Simulation summary

According to RPBE-D3//r²SCAN+rVV10, Ni(EtCp)2 adsorbed on α-cristobalite SiO2(101) with 4.9 single silanols per nm² (coverage 0.61 per nm², intact) (remark: the same calculation in r2SCAN+rVV10 missed its lab check) has an adsorption energy (negative if bound) of -0.83 eV.